formula & space group & functional & θ$_{D}$ from the mean sound velocity [K] \\
\hline
Hf$_{2}$PtNiGe$_{2}$ & R3m, #160 & DFT-PBEsol & 318.1 \\
Zr$_{2}$GaN & R-3m, #166 & DFT-PBEsol & 456.3 \\
Na$_{4}$Cd$_{2}$S$_{2}$TeSe & Cm, #8 & PET-OMat-S (machine-learned potential) & 208.0 \\
SnSi$_{4}$C & Imm2, #44 & PET-OMat-S (machine-learned potential) & 461.8 \\